| crystal | symmetry | method | bulk modulus [GPa] | experiment |
|---|---|---|---|---|
| bismuth niobium oxide BiNbO₄ | Cc, monoclinic | r2SCAN | 44 | - |
| MgSb2Te4 | P-3m1 | r2SCAN+rVV10 | 30 | - |
| HfIr3B2 | P6/mmm | r2SCAN | 298 | - |
| barium indium bismuth antimonide BaIn₂BiSb | Pm, monoclinic | r2SCAN+rVV10 | 35 | - |
| spinel Co₂S₄Zn | - | r2SCAN | 117 | - |
| iron sulfide FeS | Fmmm, orthorhombic | r2SCAN | 45 | FeS (phase not stated): bulk modulus 73 GPa |
| ScTi₄Co₃Pd₁₂ intermetallic | P4mm, tetragonal | r2SCAN | 185 | - |
| sodium copper oxide NaCu₂O₂ | C2/m, monoclinic | r2SCAN+U | 74 | - |
| MnCu₂ intermetallic | I4/mmm, tetragonal | r2SCAN | 136 | - |
| gallium phosphide GaP | - | r2SCAN | 88 | bulk modulus 89.3 GPa |
| manganese zirconium oxide MnZrO₃ | P6₃cm, hexagonal | r2SCAN+U | 173 | - |
| Ba2Mn2Fe7AlO16 | P2 | r2SCAN+U | 116 | - |